With DFT-r2SCAN, we obtain for Hf2Co2Sn [Cmmm] a Neel temperature of 369 K, a mean field temperature of 530 K, a Curie Weiss temperature of 157 K, a magnon bandwidth of 728 meV, a fastest magnon speed of 150 km/s and a slowest magnon speed of 64 km/s.
With DFT-r2SCAN, we obtain for Zr2Co2Ir2ZnAl [P-4m2] a states at the Fermi level of 0.29 per eV per atom.
Calculations on Sr2Mg15In2 [R-3m] with DFT-r2SCAN yield a mean Bader charge (Sr) of 1.28 e and a mean Bader charge (In) of -1.67 e.
Calculations on NbRu6In5 [Cmmm] with DFT-r2SCAN yield an absorption of a small sphere in water (400 to 700 nm) of 10 μm²/μm³ and an absorption of a small sphere in water (700 to 1350 nm) of 7.2 μm²/μm³.